* Ag2 Be1 Pb1 Te4 (I4̄2m): DFT (PBEsol) average volume per atom 30.1 Å³/atom
* Co1 Ir1 La1 O6 (P312): r2SCAN meta-GGA lowest q = 0 optical phonon frequency ν_opt (minus sign if imaginary) 104.5 1/cm
* Ge1 Rh1 Y2 (Amm2): r2SCAN meta-GGA (remark: without LO-TO splitting) highest phonon wavenumber at q = 0 (without LO–TO splitting) 206 1/cm
* Ba2CdB2O6 (C2/m), +3% uniaxial strain along [010], other dimensions held: G0W0+BSE n_BSE(589 nm) 1.869
* Ca2MgTe3 (P-3m1): evGW0@PBEsol theoretical minimum direct band gap 3.645 eV
* MgCd3SeTe3 (Cm): DFT (PBEsol) heat of formation -0.53 eV atom⁻¹
* Ag1 Au2 Zn1 (P4/mmm): DFT (PBEsol) heat of formation -0.16 eV atom⁻¹
* ordered Cs₀.₇₅K₀.₂₅AgO (P1): r2SCAN meta-GGA (remark: without LO-TO splitting) highest phonon wavenumber at q = 0 (without LO–TO splitting) 516 1/cm
* Br1 Cl1 H2 Na4 O2 (Pm): r²SCAN+D4 max. Γ phonon freq. (computed cell) 3771 1/cm, energy relative to the composition-weighted average of Na₂HOBr and Na₂HOCl in their P21/m forms 3.472 meV/atom
* H6 Mg1 Na1 Rh1 (F4̄3m): r²SCAN+SOC heat of formation -0.38 eV atom⁻¹
* ordered Cd₀.₈Mg₀.₂Se₀.₈Te₀.₂ (Imm2): r²SCAN+rVV10 (remark: doubtful) hole conductivity effective mass (directional harmonic mean) 0.321 m_0
* Ge4 Hf1 Lu1 (Pm): PET-OMAD-S (machine-learned potential) lowest q = 0 optical phonon frequency ν_opt (minus sign if imaginary) 81.82 1/cm
* Al1 O2 P1 S2 (P1): WC electron band mass 0.89 m_0
* Ag2 Cd1 O4 Zr1 (I4̄): HSE06 hybrid DFT lowest q = 0 optical phonon frequency ν_opt (minus sign if imaginary) 40.84 1/cm
* Nb1 W3 (Immm), at a pressure of 8 GPa: r2SCAN meta-GGA N(E) within ~0.2 eV of EF 0.365 states/eV per atom, mean Fermi speed 8.205 10⁵ m/s
* SrLa2CSn (P4/mmm): PET-OMAD-S (machine-learned potential) max. Γ phonon freq. (computed cell) 401.9 1/cm